DFT results

formula & space group & case & method & remark & result \\
\hline
Si & #227 & carbon impurity on a silicon site at a pure-edge Lomer dislocation, Burgers vector 1/2⟨110⟩, line along ⟨110⟩, glide plane (001), core structure: 5/7 ring, one defect per 15.4 Å of line & r2SCAN & the crystal between the cell's cores is strongly sheared & distance from C to its nearest atom (in the bulk, charge 0) 2.01 Å; Löwdin charge of C (in the bulk, charge 0) -0.77 e; relaxation volume (in the bulk, charge 0) -25.1 Å³ \\
Cu & #225 & carbon interstitial at an edge dislocation with Burgers vector b = 1/2⟨110⟩, b = 1/2⟨110⟩, ξ ∥ ⟨112⟩, (111) glide plane, defect repeated periodically every 8.7 Å along the line & PBEsol & - & distance from C to its nearest atom (at the core) 1.89 Å; Löwdin charge of C (at the core) -1.38 e; distance of its best site from the core's centre 5.8 Å; excess Voronoi volume of its best site in the clean core 4.5 % \\
As1 Ga1 & #216 & Ga-site C in the core of the 30° Ga-core Shockley partial, Burgers vector 1/6⟨112⟩, line along ⟨110⟩, glide plane (111), core structure: glide set, with its core atoms paired along the line, one defect per 16.0 Å of line & r2SCAN & - & distance from C to its nearest atom (in the bulk, charge +1) 2.11 Å; Löwdin charge of C (in the bulk, charge +1) -0.46 e \\
Mo & #229 & interstitial carbon at an edge dislocation with Burgers vector along ⟨100⟩, ⟨100⟩(011) slip system, dislocation line along ⟨011⟩, one defect every 8.9 Å along the dislocation & PBEsol & - & distance from C to its nearest atom (at the core) 2.08 Å; Löwdin charge of C (at the core) -0.74 e; distance of its best site from the core's centre 3.2 Å; excess Voronoi volume of its best site in the clean core 14.4 % \\
Ge & #227 & carbon replacing germanium at the Shockley partial of 30° character, Burgers vector 1/6⟨112⟩, line along ⟨110⟩, glide plane (111), core structure: glide set, with its core atoms paired along the line, one defect per 16.1 Å of line & r2SCAN & - & distance from C to its nearest atom (at the core, charge 0) 2.05 Å; Löwdin charge of C (at the core, charge 0) -0.64 e; distance of its best site from the core's centre (charge 0) 4.3 Å; excess Voronoi volume of its best site in the clean core (charge 0) -4.8 % \\
Fe & #229 & carbon interstitial at an edge dislocation with Burgers vector b = 1/2⟨111⟩, b = 1/2⟨111⟩, ξ ∥ ⟨112⟩, (110) glide plane, defect repeated periodically every 7.0 Å along the line & RPBE & - & distance from C to its nearest atom (in the bulk) 1.78 Å; Löwdin charge of C (in the bulk) -0.96 e \\
Ru & #194 & carbon interstitial at an ⟨a⟩ edge dislocation with {10-10} glide plane, b = 1/3⟨11-20⟩, ξ ∥ [0001], gliding on (1$\bar{1}$00), periodic images of the defect 8.5 Å apart along the line & PBEsol & - & distance from C to its nearest atom (in the bulk) 1.99 Å; Löwdin charge of C (in the bulk) -0.60 e \\
Ta & Im-3m & interstitial C at the 1/2⟨111⟩ edge dislocation, Burgers vector 1/2⟨111⟩, line along ⟨112⟩, glide plane (110), one defect per 8.0 Å of line & PBEsol & - & distance from C to its nearest atom (at the core) 2.13 Å; Löwdin charge of C (at the core) -0.66 e; distance of its best site from the core's centre 2.3 Å; excess Voronoi volume of its best site in the clean core 3.1 % \\
W & #229 & interstitial carbon atom at the 1/2⟨111⟩ screw dislocation, dislocation with b = 1/2⟨111⟩ lying along ⟨111⟩, defect–image distance 8.2 Å along the line & PBEsol & - & distance from C to its nearest atom (at the core) 2.11 Å; Löwdin charge of C (at the core) -0.72 e; distance of its best site from the core's centre 1.4 Å; excess Voronoi volume of its best site in the clean core 2.8 % \\
Co & #194 & interstitial carbon at the basal-plane ⟨a⟩-type edge dislocation, dislocation with 1/3⟨11-20⟩ Burgers vector on the (0001) slip plane, line parallel to ⟨1-100⟩, supercell length 8.7 Å per defect along the line & RPBE & - & distance from C to its nearest atom (in the bulk) 1.86 Å; Löwdin charge of C (in the bulk) -0.98 e; Hirshfeld moment of C (in the bulk) 0.07 μB \\
Ni & #225 & carbon interstitial at an edge dislocation with Burgers vector b = 1/2⟨110⟩, b = 1/2⟨110⟩, ξ ∥ ⟨112⟩, (111) glide plane, defect repeated periodically every 8.7 Å along the line & RPBE & - & distance from C to its nearest atom (at the core) 1.85 Å; Löwdin charge of C (at the core) -0.98 e; Hirshfeld moment of C (at the core) 0.02 μB; distance of its best site from the core's centre 4.6 Å; excess Voronoi volume of its best site in the clean core 5.3 % \\